(001)-oriented polar orthorhombic ZrO2 (space group Pca2_1) between short-circuited (110)-oriented molybdenum electrodes, 8 cation planes thick, bcc Mo strained to fit the film, abrupt single-domain model, polarization counted from cubic fluorite, with 1/2 F added for each outermost cation at its top interface, polarized away from the top interface
functional: PBEsol on r2SCAN+rVV10 geometries
remark: not checked against measurements; includes any change in the interface's reconstruction
energy change from the stoichiometric interface (relative to F2 at 0 K, uncorrected): -3.73 eV per F added

slab of Pca2_1 Hf0.5Zr0.5O2(001) in contact on both sides with the Si face of short-circuited CoSi2(001) electrodes, 8 cation planes thick, ordered alloy, fluorite-type CoSi2 strained to fit the film, abrupt single-domain model, polarization counted from cubic fluorite, with 1/2 F added for each outermost cation at its top interface, polarized toward the top interface
functional: r2SCAN+rVV10
remark: not checked against measurements; the electrode is strained by up to 5.1%; includes any change in the interface's reconstruction
energy change from the stoichiometric interface (relative to F2 at 0 K, uncorrected): -3.70 eV per F added

(001)-oriented polar orthorhombic ZrO2 (space group Pca2_1) between short-circuited (110)-oriented tungsten electrodes, 8 cation planes thick, bcc W strained to fit the film, abrupt single-domain model, polarization counted from cubic fluorite, with 1/2 F added for each outermost cation at its top interface, polarized away from the top interface
functional: LDA on r2SCAN+rVV10 geometries
remark: not checked against measurements; includes any change in the interface's reconstruction
energy change from the stoichiometric interface (relative to F2 at 0 K, uncorrected): -4.06 eV per F added